Compound & Method & Remark & Topmost occupied level with respect to the bulk VBM [eV] & Lowest empty level relative to the bulk CBM [eV] \\
\hline
Σ43 (335)[1-10] symmetric tilt grain boundary in diamond-cubic Si & DFT (r2SCAN) & from thin grains and few k-points, so it can be tenths of an eV off; may depend on the cell's size & -0.13 & 0.10 \\